Task: estimate the r2SCAN+rVV10 result for indium-site lead (PbIn) in Y3Rh2AgIn3 [P-62m] (11.1% Pb-doped).
Answer: DOS near EF (about ±0.4 eV) 0.564 states/eV per atom

Q: What does PBEsol give for a neutral C vacancy in Hf6CN5 [R-3] (48-atom cell)?
A: The DOS near EF (about ±0.4 eV) is 0.262 states/eV per atom.

Q: What does HSE06 give for BaW4O12 [Im-3m] (remark: doubtful: the k-mesh, or the interpolation on it, may be too coarse)?
A: The DOS near EF (about ±0.4 eV) is 0.140 states/eV per atom.

Q: What does r2SCAN+SOC give for TaSn4S7Se3 [P3m1]?
A: The DOS near EF (about ±0.4 eV) is 0.170 states/eV per atom.

Task: estimate the GAM result for CaPdAg [Imma].
Answer: DOS near EF (about ±0.4 eV) 0.379 states/eV per atom

Q: What does LDA give for V3CrMn [C2/c]?
A: The DOS near EF (about ±0.4 eV) is 0.788 states/eV per atom.

Q: What does SCAN+rVV10 give for ScFe6Sn6 [P6/mmm]?
A: The DOS near EF (about ±0.4 eV) is 0.472 states/eV per atom, the near-EF spin polarization is -20.33 % and the largest atomic spin magnetic moment is 2.524 μB.

Q: What does r²SCAN give for Li5AgCu [Imm2]?
A: The DOS near EF (about ±0.4 eV) is 0.339 states/eV per atom.